First-principles data

NaOsF₆ (R3̄, no. 148); PBEsol; hole mass (harmonic mean over directions) 5.515 m_e; largest spin moment on one atom 1.585 μB
La2RuAlO6 (R-3); HSE03; largest spin moment on one atom 0.814 μB
SrSn₃Te₃Se (Amm2, no. 38); WC (remark: doubtful: it includes the strain energy of another functional's geometry); formation energy -0.66 eV/atom
Mo₃Ge (P4/mmm, no. 123); PBEsol; formation energy 0.08 eV/atom [expt.: Mo3Ge (Pm-3n): formation enthalpy = -21 kJ/mol]
SrCd₂N₂ (P3̄m1, no. 164); r2SCAN; volume 16.5 Å³/atom
PdZnSb₂ (P3̄m1, no. 164); r²SCAN+SOC; density of states within about 0.2 eV of the Fermi level 0.376 states/eV per atom; mean Fermi velocity 6.664 10⁵ m/s
VInSbF6 (P3); PBEsol+SOC; calculated band gap 0.70 eV
Sn2PtS6 (C2/m); rev-vdW-DF2; hole mass (harmonic mean over directions) 0.425 m_e